PBEsol predicts that Ga_Pb in tetragonal lead titanium oxide in P4mm (site fraction 1/6) (remark: doubtful) has a net spin moment of the cell of 0.998 μB and a largest spin moment on one atom of 0.367 μB.